DFT results

Calculations on ScCo3Si2 in P6/mmm with r2SCAN yield a CIELAB lightness of 74, an a* coordinate in CIELAB color space of 1, a CIELAB yellow-blue coordinate b* of -1 and a C* (CIELAB color) of 1.
Calculations on LaMg6Zn2 in P4/mmm with r2SCAN yield a CIELAB lightness of 89, an a* coordinate in CIELAB color space of 1, a CIELAB yellow-blue coordinate b* of -3 and a C* (CIELAB color) of 3.
Calculations on Zr3Sn4Sb2 in C2 with r2SCAN yield a CIELAB lightness of 82, an a* coordinate in CIELAB color space of -2, a CIELAB yellow-blue coordinate b* of 2 and a C* (CIELAB color) of 3.
With r2SCAN, we obtain for Ca2Rh2Zn in C2/c a CIELAB lightness of 76, an a* coordinate in CIELAB color space of 0.00, a CIELAB yellow-blue coordinate b* of 1 and a C* (CIELAB color) of 1.
With r2SCAN, we obtain for Fe3Zn4 in I4/mmm a CIELAB lightness of 79, an a* coordinate in CIELAB color space of 2, a CIELAB yellow-blue coordinate b* of 6 and a C* (CIELAB color) of 6.
With r2SCAN+rVV10, we obtain for RuBi4 in P4/nbm a CIELAB lightness of 80, an a* coordinate in CIELAB color space of 1, a CIELAB yellow-blue coordinate b* of -4 and a C* (CIELAB color) of 4.
With r2SCAN, we obtain for EuGe2-type CaSi2 in P-3m1 a CIELAB lightness of 73, an a* coordinate in CIELAB color space of -3, a CIELAB yellow-blue coordinate b* of 5 and a C* (CIELAB color) of 6.
With r2SCAN, we obtain for Ca2YCu4Ge4 in Immm a CIELAB lightness of 70, an a* coordinate in CIELAB color space of 3, a CIELAB yellow-blue coordinate b* of 1 and a C* (CIELAB color) of 3.
With r2SCAN, we obtain for Mg2Ag5In3 in C2/m a CIELAB lightness of 90, an a* coordinate in CIELAB color space of -1, a CIELAB yellow-blue coordinate b* of -1 and a C* (CIELAB color) of 2.
Calculations on La2AgSb4 in P-4m2 with r2SCAN+rVV10 yield a CIELAB lightness of 67, an a* coordinate in CIELAB color space of 3, a CIELAB yellow-blue coordinate b* of -4 and a C* (CIELAB color) of 5.
Calculations on AsTe2 in P-3m1 with r2SCAN+rVV10 yield a CIELAB lightness of 95, an a* coordinate in CIELAB color space of 0.00, a CIELAB yellow-blue coordinate b* of 1 and a C* (CIELAB color) of 1.
Calculations on Y3NiPt2In3 in P-62m with r2SCAN yield a CIELAB lightness of 78, an a* coordinate in CIELAB color space of -4, a CIELAB yellow-blue coordinate b* of 5 and a C* (CIELAB color) of 6.
Calculations on Y2PdAs2 in P6_3mc with r2SCAN yield a CIELAB lightness of 71, an a* coordinate in CIELAB color space of 6, a CIELAB yellow-blue coordinate b* of 4 and a C* (CIELAB color) of 7.
Calculations on Hf2Ga2Al in C2/m with r2SCAN yield a CIELAB lightness of 76, an a* coordinate in CIELAB color space of 1, a CIELAB yellow-blue coordinate b* of 3 and a C* (CIELAB color) of 3.
Calculations on Y5Pd4Ga in P4/mmm with r2SCAN yield a CIELAB lightness of 76, an a* coordinate in CIELAB color space of -1, a CIELAB yellow-blue coordinate b* of 10 and a C* (CIELAB color) of 10.
Calculations on CoPd in Cmmm with r2SCAN yield a CIELAB lightness of 83, an a* coordinate in CIELAB color space of 0.00, a CIELAB yellow-blue coordinate b* of 2 and a C* (CIELAB color) of 2.
Calculations on Ca2Cu2Zn in C2/c with r2SCAN yield a CIELAB lightness of 88, an a* coordinate in CIELAB color space of -4, a CIELAB yellow-blue coordinate b* of 8 and a C* (CIELAB color) of 9.
Calculations on LaAg3Ga in Cm with r2SCAN yield a CIELAB lightness of 81, an a* coordinate in CIELAB color space of 1, a CIELAB yellow-blue coordinate b* of 11 and a C* (CIELAB color) of 11.
With r2SCAN, we obtain for La6Ag2Au in P-3m1 a CIELAB lightness of 85, an a* coordinate in CIELAB color space of -2, a CIELAB yellow-blue coordinate b* of 7 and a C* (CIELAB color) of 8.
With r2SCAN, we obtain for AuS in C2/c a CIELAB lightness of 72, an a* coordinate in CIELAB color space of 2, a CIELAB yellow-blue coordinate b* of 3 and a C* (CIELAB color) of 3.
Calculations on Mn3Pd4Ga in I4/mmm with r2SCAN yield a CIELAB lightness of 79, an a* coordinate in CIELAB color space of 0.00, a CIELAB yellow-blue coordinate b* of -1 and a C* (CIELAB color) of 1.
With r2SCAN, we obtain for Zr4GeSb in P4/mcc a CIELAB lightness of 76, an a* coordinate in CIELAB color space of 1, a CIELAB yellow-blue coordinate b* of 4 and a C* (CIELAB color) of 4.
Calculations on CuGa8 in I4/mmm with r2SCAN yield a CIELAB lightness of 97, an a* coordinate in CIELAB color space of 0.00, a CIELAB yellow-blue coordinate b* of 1 and a C* (CIELAB color) of 1.
With r2SCAN, we obtain for Ba2LaPt4Sn3 in P-4m2 a CIELAB lightness of 72, an a* coordinate in CIELAB color space of 2, a CIELAB yellow-blue coordinate b* of 9 and a C* (CIELAB color) of 9.